Relaxed structures from a DFT study of the reaction Mo(C6H6)2* → Mo(C6H6)* + C6H6* on Mo(110) precovered with 9.1 NH per nm²

They can include metastable forms and reference structures, such as a clean host or a free molecule. Learned potentials proposed many of the starting structures, and made any amorphous part.

A slab (H16Mo100N16), relaxed in rev-vdW-DF2 with the first 50 atoms held:
132
Lattice="13.6343 0 0 -4.5448 12.8545 0 0 0 27.5" pbc="T T F"
Mo 0 0 6
Mo 2.727 0 6
Mo 5.454 0 6
Mo 8.181 0 6
Mo 10.907 0 6
Mo -0.909 2.571 6
Mo 1.818 2.571 6
Mo 4.545 2.571 6
Mo 7.272 2.571 6
Mo 9.998 2.571 6
Mo -1.818 5.142 6
Mo 0.909 5.142 6
Mo 3.636 5.142 6
Mo 6.363 5.142 6
Mo 9.089 5.142 6
Mo -2.727 7.713 6
Mo 0 7.713 6
Mo 2.727 7.713 6
Mo 5.454 7.713 6
Mo 8.181 7.713 6
Mo -3.636 10.284 6
Mo -0.909 10.284 6
Mo 1.818 10.284 6
Mo 4.545 10.284 6
Mo 7.272 10.284 6
Mo 0.909 1.286 8.226
Mo 3.636 1.286 8.226
Mo 6.363 1.286 8.226
Mo 9.089 1.286 8.226
Mo 11.816 1.286 8.226
Mo 0 3.856 8.226
Mo 2.727 3.856 8.226
Mo 5.454 3.856 8.226
Mo 8.181 3.856 8.226
Mo 10.907 3.856 8.226
Mo -0.909 6.427 8.226
Mo 1.818 6.427 8.226
Mo 4.545 6.427 8.226
Mo 7.272 6.427 8.226
Mo 9.999 6.427 8.226
Mo -1.818 8.998 8.226
Mo 0.909 8.998 8.226
Mo 3.636 8.998 8.226
Mo 6.363 8.998 8.226
Mo 9.089 8.998 8.226
Mo -2.727 11.569 8.226
Mo 0 11.569 8.226
Mo 2.727 11.569 8.226
Mo 5.454 11.569 8.226
Mo 8.181 11.569 8.226
Mo 9.189 5.147 10.445
Mo 6.456 5.166 10.419
Mo 5.482 7.743 10.444
Mo 8.21 7.724 10.418
Mo 1.807 10.251 10.445
Mo 7.225 10.29 10.449
Mo 9.944 10.287 10.425
Mo 0.831 12.831 10.427
Mo 3.585 12.835 10.431
Mo 1.813 2.569 10.459
Mo 4.539 2.582 10.454
Mo 7.279 2.574 10.471
Mo 10.013 2.578 10.454
Mo 12.719 2.57 10.472
Mo -1.725 5.141 10.467
Mo 0.984 5.147 10.469
Mo 3.713 5.17 10.456
Mo -2.69 7.708 10.475
Mo 0.035 7.698 10.466
Mo 2.742 7.713 10.46
Mo -0.936 10.263 10.473
Mo 4.513 10.284 10.457
Mo -1.916 12.844 10.453
Mo 6.282 12.849 10.469
Mo 9.002 12.836 10.47
Mo 5.966 1.252 12.62
Mo 5.859 3.874 12.645
Mo 4.771 6.34 12.646
Mo 7.362 6.412 12.584
Mo 9.989 6.464 12.627
Mo 6.458 8.96 12.621
Mo 9.091 9.028 12.575
Mo -1.924 9.053 12.613
Mo 3.251 1.226 12.705
Mo 8.68 1.207 12.682
Mo 0.492 1.281 12.709
Mo 11.394 1.253 12.714
Mo 0.392 3.932 12.714
Mo 3.127 3.865 12.678
Mo 8.543 3.864 12.678
Mo 11.271 3.94 12.713
Mo 3.721 8.921 12.699
Mo -2.783 11.587 12.747
Mo -0.078 11.599 12.655
Mo 2.547 11.556 12.688
Mo 8.126 11.598 12.734
Mo 2.006 6.411 12.79
Mo -0.816 6.476 12.778
Mo 0.911 8.981 12.771
Mo 5.329 11.534 12.789
N 7.252 2.547 13.704
N 4.569 2.561 13.706
N 9.962 2.582 13.737
N 1.82 2.57 13.763
N 12.706 2.597 13.759
N 0.55 5.546 14.029
N 3.439 5.473 13.988
N 11.301 5.619 13.975
N 2.317 8.097 13.999
N -0.642 8.216 13.964
N 5.136 9.781 13.972
N 1.192 10.687 13.993
N -4.135 12.487 14.009
N -1.361 12.469 14.017
N 3.892 12.466 14.002
N 6.751 12.45 14.015
H 7.22 2.531 14.735
H 4.618 2.571 14.737
H 1.826 2.577 14.794
H 9.941 2.575 14.768
H 12.713 2.597 14.79
H 3.531 5.489 15.01
H 11.287 5.684 14.999
H 2.369 8.079 15.025
H -0.658 8.224 14.99
H 5.158 9.765 14.998
H 1.206 10.657 15.019
H -1.39 12.434 15.043
H 6.754 12.449 15.042
H -4.19 12.495 15.035
H 3.833 12.494 15.027
H 0.589 5.576 15.056
